First-principles data

a regular Si-O bond near the interface of Si4O5N2 on Si(001), 1.3 Å into the Si from interface 2, total charge 0, reaction: Si-O + H2 → Si-H + H-O / r2SCAN + transition-state theory with a kT/h prefactor (remark: one path at one site in one model; not checked against measurements) / log10 of the zero-point-corrected forward rate per second (at 125 °C) -1.1 / log10 of the zero-point-corrected forward rate per second (at 400 °C) 4.9 / log10 of the zero-point-corrected reverse rate per second (at 125 °C) 1.0 / log10 of the zero-point-corrected reverse rate per second (at 400 °C) 6.1
(10-10) facet of LaCl3, top La atom (originally bonded to 8 Cl) carrying 2 I (the surface has 2 Cl fewer), A = 1.96 nm² per surface cell / r2SCAN+rVV10 / Bader charge of the La atom 2.07 e / total Bader charge of the ligands -1.23 e / outward displacement of the La atom 0.03 Å / length of the La atom's shortest bond to the surface 2.91 Å / number of the La atom's remaining bonds to the surface 6
ZrSiO4 (I41/amd), F on O's site next to a vacancy of O, charge -2, spin 1/2, about Cs symmetry, nucleus: Zr with 6 O at 2.11 to 2.33 Å and 1 F at 2.26 Å, 3.38 Å from the atom with the most spin / hybrid DFT (HSE06) (remark: hardly checked against measurements for such a metal; much of the isotropic part may be the PAW potential's error; the isotropic part is numerically unsure by about 3 MHz; the orbital term is left out, and may be large; the isotropic part lacks core polarization) / principal ⁹¹Zr hyperfine value (smallest in size) 9.89 MHz / principal ⁹¹Zr hyperfine value (middle in size) 10.9 MHz / principal ⁹¹Zr hyperfine value (largest in size) 13.0 MHz
*Ni(CH2CHCH2) + *O → *Ni(CH2CHCH) + *OH on Ni(111) / harmonic transition-state theory on rev-vdW-DF2 (remark: this method missed its lab check on barriers) / log10 of the forward rate constant in s⁻¹ (200 °C, per site at unit coverages) 0.3 / log10 of the forward rate constant in s⁻¹ (300 °C, per site at unit coverages) 2.4 / log10 of the forward rate constant in s⁻¹ (400 °C, per site at unit coverages) 3.8 / log10 of the backward rate constant in s⁻¹ (300 °C, per site at unit coverages) 3.8
substitutional Ga on the Si site near the interface of SiO2 on the polar faces of Al0.25Ga0.75N, 1.8 Å deep in a-SiO2 beyond interface no. 1 (metal-polar Al0.25Ga0.75N(0001)), site bound to 4 O / hybrid DFT (HSE06) (remark: one site in one model) / net spin moment (charge state -1) 0.00 μB / length of the Ga atom's shortest bond, to O (charge state -1) 1.794 Å / intrinsic atomic orbital (IAO) charge of the Ga atom (charge state -1) 1.17 e
a-In–Ga–Zn–O with cation ratio In:Ga:Zn = 3:1:1, O atom (of a hydroxyl; neighbours Zn at 1.96 Å (which has 4 O), Zn at 2.06 Å (4 O), In at 2.22 Å (6 O); H at 0.984 Å; 0.98 Å from the defect) at interstitial H (charge +1; as a hydroxyl; nearest metals Zn at 2.4 Å, Zn at 2.4 Å, In at 2.7 Å, In at 2.9 Å and Ga at 3.0 Å) / LAK ΔSCF on r2SCAN geometries (remark: a learned potential made the glass; without the cell's charged background, about 0.2 eV higher per unit of positive charge) / core-level O 1s binding-energy shift (relative to its element's mean in the defect-free film) 1.64 eV
a-Mo45Si30N25, quenched from the melt, no thermal motion / LDA + Kubo-Greenwood on PBEsol geometries (remark: the same calculation in r2SCAN missed its lab check on glasses; quenched so fast that a real film may be bonded otherwise; a learned potential made the glass) / residual resistivity 228 μΩ cm
t-PbZr0.5Ti0.5O3(001) (space group P4mm) between VN(001) electrodes in short circuit, 17 cation planes thick, ending in (Zr,Ti)O2, ordered alloy, rock-salt VN strained to fit the film, abrupt single-domain model, at the interface that the polarization points away from / r2SCAN+rVV10 (remark: not checked against measurements) / distance from the film's outermost cations to the electrode's first plane 2.38 Å / buckling of the electrode's first plane 0.24 Å / Bader charge of the nearer half of the electrode 2.36 e/nm² / mean Bader charge of the film's outermost O -1.25 e / greatest height of the film's O beyond its outermost cations 0.38 Å
wurtzite ZnO (P63mc), P replacing O, total spin moment of 1 μB in the +2 charge state and 0 μB in the +1 charge state / DD-r2SCAN + one-dimensional multiphonon theory with HSE06 coupling (remark: one charge is never the lowest (negative U); from an extrapolated curve; depends on where the coupling is taken; such values missed their lab check badly, and real capture can be far faster) / direct multiphonon capture cross-section at 300 K (hole capture at charge +1) 1.3e-20 cm²
homogeneous gas-phase protolytic reaction between Rh(CH2CHCH2)3 and PH3 producing Rh(CH2CHCH2)2(PH2) and CH3CHCH2 / ωB97X-D3(BJ) / activation entropy at 298 K and 1 bar (from separated reactants, singlet path) -161.4 J/(mol K) / zero-point contribution to the activation enthalpy (from separated reactants, singlet path) 0.1 kJ/mol
ZnSe (F-43m), N on Se's site at the Se core of the 30° Shockley partial, b = 1/6⟨112⟩, ξ ∥ ⟨110⟩, slip plane (111), lowest-energy core configuration found, one defect every 16.0 Å along the line / DFT (r2SCAN) / distance from N to its nearest atom (in the bulk, charge -1) 1.96 Å / Löwdin charge of N (in the bulk, charge -1) -1.61 e
aminated monoclinic HfO2(001) (bridging NH2: 3.8 nm⁻², bridging OH: 3.8 nm⁻²), surface O atom (bonded to 2 Hf, and to B of the adsorbate; 0.3 Å below the adsorbate-free surface's top heavy atom) beside intact adsorbed BF3, at a coverage of 0.95/nm² / r2SCAN+rVV10 (remark: the surface is metastable, as it has a lower form) / shortest bond length O-Hf 2.03 Å / longest bond length O-Hf 2.16 Å / bond length O-B (to the adsorbate) 1.46 Å
an extra Au atom in amorphous WSi2, relaxed from the largest voids, mean over sites / RPBE on r2SCAN geometries (remark: the same calculation in r2SCAN missed its lab check; a learned potential made the glass; other atoms move most in some hops; single hops understate the barrier to diffusion) / barrier of the easiest single hop 1.12 eV / solution energy at the easiest hop's saddle (against bulk Au) 1.59 eV
rutile SnO2, N–N defect pair (N_O–N_O), charge +1, spin 1/2, about C1 symmetry, nucleus: O with 3 Sn at 2.06 Å, 3.73 Å from the atom with the most spin / hybrid DFT (HSE06) (remark: this charge is never the stable one) / isotropic ¹⁷O hyperfine coupling a -7.85 MHz / axial ¹⁷O hyperfine coupling b (A∥ = a + 2b) -2.94 MHz / quadrupole coupling eQVzz/h of ¹⁷O 6.70 MHz / field-gradient asymmetry η 0.04 / net spin on the atom (in its Voronoi cell) 0.016 electrons / net s spin on the atom (in its PAW sphere) 0.001 electrons
InF3(01-12), ligand transfer F* + NbCl5 → Cl* + NbFCl4, which hands Cl to a top In atom (originally bonded to 6 F), 1.17 nm² cell / r2SCAN+rVV10 / zero-point correction to the adsorption energy before reaction 0.02 eV / zero-point correction to the reaction energy (from the separated reactants to the separated products) 0.00 eV
Si-N cleavage reaction in silicon nitride wet etching by aqueous H2F3⁻ (model cluster Si(NH2)F2-N(SiH3)2), 3 extra explicit H2O, [etchant] = 1 M, associative pathway / PBE0-D3(BJ)/SMD//B3LYP-D4 (remark: this method missed its lab check; the change with temperature is unreliable; ωB97M-V's Si-N barriers are far below those from measured etch rates) / log10 of the Eyring rate per bond in s⁻¹ (80 °C, 1 mol/L of etchant) 5.5
MgO (Fm-3m), N on O's site next to Na on Mg's site, charge 0, spin 1, about C2v symmetry, nucleus: O with 6 Mg at 2.09 to 2.13 Å, 2.92 Å from the atom with the most spin, mean of 4 alike / hybrid DFT (HSE06) / principal ¹⁷O hyperfine value (smallest in size) 0.56 MHz / principal ¹⁷O hyperfine value (middle in size) 0.59 MHz / principal ¹⁷O hyperfine value (largest in size) -9.18 MHz / core-polarization part of the isotropic ¹⁷O hyperfine coupling 2.47 MHz
a-In–Ga–Zn–O with cation ratio In:Ga:Zn = 10:1:1, O atom (bonded to 4 In at 2.14 to 2.50 Å), defect-free quenched configuration #5 / LAK on r2SCAN geometries (remark: such values missed their lab check; a learned potential made the glass) / quadrupole coupling C_Q of ¹⁷O 3.70 MHz
clean Ge(001)-(2×1) surface, reaction P (second layer) + Ge (top layer) → P (top layer) + Ge (second layer) (direct exchange between the top two layers; the two bonded atoms swap places directly, with no adatom or vacancy to help), lateral cell area of 2.56 nm² / HSE06-D3(BJ)//r2SCAN+rVV10 (remark: not checked against measurements; the reference surface relaxed to a lower form) / reaction energy -0.10 eV / reaction energy (to the product, at the best site found) -0.18 eV
wurtzite AlN, H–Sc defect pair (H_i–Sc_Al), total spin moment of 0 μB in the +1 charge state and 1 μB in the 0 charge state, with a metastable structure in the +1 charge state / DD-r2SCAN + one-dimensional multiphonon theory with HSE06 coupling (remark: one charge is never the lowest (negative U); the carrier moves to other atoms on the way, and a lower barrier may exist; one vibration describes it poorly; other routes probably dominate; such values missed their lab check badly, and real capture can be far faster) / direct multiphonon capture cross-section at 300 K (electron capture at charge +1) 3.1e-19 cm²
NH-terminated TiN(111) (1 ML of NH on the sites of the next N layer), Hf atom (bonded to 4 I, and to 3 N of the surface) of intact adsorbed HfI4, at a coverage of 1.08/nm² / RPBE ΔSCF on r2SCAN+rVV10 geometries (remark: its lab check passed, but had no case like this; an idealized termination; its calibration, in a metal, may not carry over; less sure for a transition metal in a compound) / core-level Hf 4f7/2 binding energy (from the Fermi level, calibrated to one measured line) 16.29 eV
gas-phase protolysis Zr(N(CH3)2)4 + HCOOH → Zr(N(CH3)2)3(HCOO) + HN(CH3)2 / ωB97X-D3(BJ) / Zr-O distance (new bond in the first product) 2.28 Å / Zr-O Mayer bond order (new bond in the first product) 0.85 / Hirshfeld charge on the Zr in the first product 0.67 e / H-N distance (new bond in the second product) 1.01 Å / H-N Mayer bond order (new bond in the second product) 0.98
rutile GeO2, vanadium replacing Ge, total spin moment of 0 μB in the +1 charge state and 1 μB in the 0 charge state / hybrid DFT (HSE06) / transition level above valence band (+1/0) 0.73 eV / transition level below conduction band (+1/0) 3.04 eV
homogeneous gas-phase protolytic reaction between WCl6 and H2O2 producing W(OOH)Cl5 and HCl / CCSD(T)//ωB97X-D3(BJ) (ωB97X-V for some structures) (remark: the same calculation in ωB97M-V missed its lab check on activation energies; its basis overbinds saddles with such heavy atoms, so the barrier is probably too low) / activation enthalpy at 298 K (from separated reactants, singlet path) 77.8 kJ/mol
gaseous MoH6, name: molybdenum hexahydride / G0W0@ωB97X-D3(BJ)//ωB97X-D3(BJ) (remark: not checked against measurements) / binding energy of occupied level 1 (counted from the highest, with levels of like energy grouped) 10.7 eV / binding energy of occupied level 2 (counted from the highest, with levels of like energy grouped) 11.6 eV / binding energy of occupied level 3 (counted from the highest, with levels of like energy grouped) 12.0 eV / binding energy of occupied level 4 (counted from the highest, with levels of like energy grouped) 14.1 eV
single Nb atom adsorbed on clean ZrN(100) / rev-vdW-DF2 (remark: the same calculation in r2SCAN+rVV10 missed its lab check on barriers; the program warned about an electronic state) / hopping diffusion barrier in the easiest direction 1.068 eV
gaseous C6H18AsCl2NSi2 (SMILES C[Si](C)(C)N([As](Cl)Cl)[Si](C)(C)C), from the crystal with space group P-1, 2 formula units per primitive cell / rev-vdW-DF2 / dipole moment 3.81 D / lowest harmonic wavenumber 28 cm-1 / mean As-Cl bond length 2.248 Å / mean As-N bond length 1.840 Å / mean Si-N bond length 1.788 Å / mean Si-C bond length 1.878 Å
NbN (P-6m2), migration of the O interstitial, along the slowest direction, in the (001) plane / RPBE + harmonic transition-state theory on rescaled r2SCAN geometries and vibrations (remark: not checked against measurements; a lower path may have been missed; most of the impurity would be trapped at vacancies, so a measured diffusivity would be lower) / log10 of the diffusivity in m²/s (100 °C) -55.7 / log10 of the diffusivity in m²/s (400 °C) -33.4 / log10 of the diffusivity in m²/s (800 °C) -23.0 / activation energy of diffusion (Arrhenius slope at 400 °C) 3.71 eV / log10 of the diffusion prefactor D0 in m²/s (400 °C) -5.6
a-InGaO (In:Ga = 1:5), O atom (neighbours Ga at 1.82 Å (which has 4 O), Ga at 1.85 Å (3 O), In at 2.35 Å (5 O); 3.48 Å from the defect) at an O vacancy with one H 3.1 Å away (charge 0; as a hydroxyl; the missing O was bonded to 1 In and 2 Ga; the metals nearest to the vacant site are Ga at 1.5 Å, Ga at 1.5 Å, Ga at 3.0 Å, In at 3.0 Å and In at 3.4 Å) / HSE06 on r2SCAN geometries (remark: a learned potential made the glass; this form is never the stable one in HSE06) / net s spin on the atom (in its PAW sphere) 0.006 electrons / net p spin on the atom (in its PAW sphere) 0.054 electrons
tetragonal (P4mm) BaTiO3(001) sandwiched between short-circuited Pt(001) electrodes, 17-cation-plane film, TiO2-ended, fcc Pt epitaxially strained to the film, abrupt interfaces, one polar domain, outermost cation layer at the top interface 100 % Sn, positive bound charge at the top interface, planes numbered from the negatively charged bottom interface / r2SCAN+rVV10 (remark: not checked against measurements) / mean cation Bader charge in cation plane 1 2.19 e / mean cation Bader charge in cation plane 2 1.57 e / mean cation Bader charge in cation plane 3 2.28 e / mean cation Bader charge in cation plane 4 1.57 e / mean cation Bader charge in cation plane 5 2.28 e / mean cation Bader charge in cation plane 6 1.57 e
α-cristobalite SiO2(101) terminated by 4.9 non-geminal single silanol groups per nm², reaction O-Zr(NEtMe)3* + NH3 → O-Zr(NH2)(NEtMe)2* + HNEtMe (co-reactant's ligand exchange; following O-H* + Zr(NEtMe)4 → O-Zr(NEtMe)3* + HNEtMe; the grafted Zr is bonded to one O and one OH of the surface), lateral cell area of 1.63 nm² / rev-vdW-DF2//r2SCAN+rVV10 (remark: r2SCAN+rVV10 missed its lab check on barriers; a lower path may exist; the path ends above the lowest product, and the step's own rise may be far lower) / overall barrier (largest rise from any state to a later one, desorption included) 1.28 eV
MgZnSe2 (P-4m2), Be replacing Zn, alloy with ordered site occupancies / DD-RSH-CAM (remark: a charge may not be stable) / transition level above valence band (+2/0) 0.23 eV / transition level below conduction band (+2/0) 3.52 eV